r2SCAN run on triclinic Ba7 O15 Ta3 (space group P1, No. 1) finished: Pugh's ratio B/G = 2.62, longitudinal sound velocity = 4.21 km s⁻¹, transverse acoustic velocity = 2.12 km s⁻¹, vm = 2.37 km s⁻¹, Debye temperature TD = 277 K, minimum phonon thermal conductivity = 0.72 W m⁻¹ K⁻¹
r2SCAN run on hexagonal Ca1 Ge1 In1 (space group P-62m, No. 189) finished: minimum indium–germanium bond distance d_min = 2.84 angstrom, minimum calcium–germanium bond distance d_min = 3.02 angstrom
r2SCAN run on trigonal Ac4 F2 O2 Se3 (space group P-3m1, No. 164) finished: E_form = -3.4 eV per atom
r2SCAN run on Mo2AlSi (space group P4mm) finished: shear modulus G = 136 GPa, Young modulus = 335 GPa, lateral contraction ratio ν = 0.23, density ρ = 7.09 g/cm^3, bulk modulus B = 206 GPa, universal elastic anisotropy (AU) = 0.28
r2SCAN run on Ba5Mg4Ag (space group P4/mmm) finished: DOS(EF) = 0.90 per eV per atom
r2SCAN run on rhombohedral C3 Ga2 V5 (space group R-3m, No. 166) finished: 3d-projected local density of states at the Fermi level per eV per vanadium atom = 0.94, 4s-projected local density of states at the Fermi level per eV per gallium atom = 0.003, 4p-projected local density of states at the Fermi level per eV per gallium atom = 0.078, 2p-projected local density of states at the Fermi level per eV per carbon atom = 0.052
r2SCAN run on orthorhombic Al4 In1 S7 (space group Pmn2_1, No. 31) finished: elastic tensor component C44 = 13.5 GPa, elastic tensor component C55 = 19.3 GPa, elastic tensor component C66 = 13.2 GPa
r2SCAN run on hexagonal Ni2 Pd1 Zn3 Zr3 (space group P-62m, No. 189) finished: wavelength of the dip in reflectivity = 740 nm, reflectance R(λ_dip) = 44 %
r2SCAN run on SrMg3Pd2 (space group P6/mmm) finished: plasma energy = 4.81 eV, Fermi-surface rms average of vF = 6.44 ×10⁵ m/s, ρλ = 14.8 ×10⁻¹⁶ Ω m², ħω_p,min = 4.09 eV, largest principal plasma frequency = 6.00 eV, ρ × λ (best axis) = 10.1 ×10⁻¹⁶ Ω m²
r2SCAN run on KNa(OH)2 (space group I4/mcm) finished: hole effective mass mh* in the (001) plane = 2.5 m_0, c-axis hole mass mh,c = 34 m_0
r2SCAN run on monoclinic Te1 Zr2 (space group C2/m, No. 12) finished: Zr 4d orbital occupancy per atom = 3.2, centroid of the occupied Zr 4d PDOS (EF = 0) = -1.98 eV, Te 5s orbital occupancy per atom = 1.6, centroid of the occupied Te 5s PDOS (EF = 0) = -13.07 eV, Te 5p orbital occupancy per atom = 4.3, centroid of the occupied Te 5p PDOS (EF = 0) = -4.93 eV
r2SCAN run on monoclinic Mg5 Mn1 S6 (space group C2/m, No. 12) finished: density-of-states mass of conduction electrons = 3.0 m_0, CB effective density of states at room temperature = 1.3e+20 per cm³, separation between the lowest conduction band and the next one of the same spin = 0.01 eV, mh* = 2.2 m_0, m*_DOS,h = 2.8 m_0, valence band effective density of states Nv at room temperature = 1.2e+20 per cm³